Computed values

Crystal	Space group	Case	Method	Remark	Result
LaPt3P	P4mm	-	PET-MAD-S 1.6 (machine-learned potential)	-	wavenumber of the lowest-lying optical phonon at the Brillouin zone centre (negative if imaginary) 72.66 cm-1
HfCu	P4/nmm, #129	on the lattice of HfPd	PBEsol	-	wavenumber of the lowest-lying optical phonon at the Brillouin zone centre (negative if imaginary) 107.1 cm-1
SrNiSi	P4/nmm, #129	-	HSE06	-	wavenumber of the lowest-lying optical phonon at the Brillouin zone centre (negative if imaginary) 76.58 cm-1
Cs2MgC2O6	R-3m	-	r²SCAN	doubtful: it relaxed to a cell whose proportions differ from the given one's by over 8%	wavenumber of the lowest-lying optical phonon at the Brillouin zone centre (negative if imaginary) 54.98 cm-1
Ti$_4$Pt	R$\bar{3}$m, #166	-	PBEsol	-	wavenumber of the lowest-lying optical phonon at the Brillouin zone centre (negative if imaginary) 146.7 cm-1; phonon-limited basal-plane resistivity at 300 K 55.88 μΩ cm; c-axis electron-phonon resistivity at 300 K 61.38 μΩ cm; electron-phonon coupling strength λ 0.686; 300 K electron mean free path 2.076 nm
Ti$_2$IrAl$_3$	R$\bar{3}$m, #166	-	r²SCAN	-	wavenumber of the lowest-lying optical phonon at the Brillouin zone centre (negative if imaginary) 100.8 cm-1
BaAuO2	P63/mmc	-	HISS	doubtful: the run may have ended in a false, metastable or unconverged electronic or spin state	wavenumber of the lowest-lying optical phonon at the Brillouin zone centre (negative if imaginary) -560.1 cm-1
Li$_5$CuO$_4$	C2/m, #12	-0.5% biaxial strain in the (100) plane	HSE06	-	wavenumber of the lowest-lying optical phonon at the Brillouin zone centre (negative if imaginary) 263.0 cm-1
SrHg$_2$Ga$_2$	I4/mmm, #139	-	HSE06	-	wavenumber of the lowest-lying optical phonon at the Brillouin zone centre (negative if imaginary) 25.37 cm-1
Y2O2ClI	P4mm	-	PBEsol	-	wavenumber of the lowest-lying optical phonon at the Brillouin zone centre (negative if imaginary) 67.26 cm-1; ⟨ε$_∞$⟩ 4.555; mean phonon thermal conductivity κ$_{ph}$ at a temperature of 300 K 3.114 W/(m K); phonon thermal conductivity perpendicular to the c-axis at 300 K 4.470 W/(m K); κ$_{ph}$ ∥ c at 300 K 0.404 W/(m K); average lattice thermal conductivity of the isotopically pure crystal at 300 K 3.122 W/(m K)
Mg4BiPN6	Cm	-	PBEsol	-	wavenumber of the lowest-lying optical phonon at the Brillouin zone centre (negative if imaginary) 143.4 cm-1; ⟨ε$_∞$⟩ 5.777; long-wavelength index of refraction (isotropic average) 2.404
Ru$_4$NiPdAl$_4$	Amm2, #38	-0.5% uniaxial strain along [001]	MACE-MPA-0 (machine-learned potential)	-	wavenumber of the lowest-lying optical phonon at the Brillouin zone centre (negative if imaginary) 39.78 cm-1